Calculated properties

- In11Mg [P4/mmm, No. 123]: r2SCAN (remark: elastically unstable) density 6.95 g/cm³
- AlGeF5 [Immm, No. 71]: r2SCAN density 3.47 g/cm³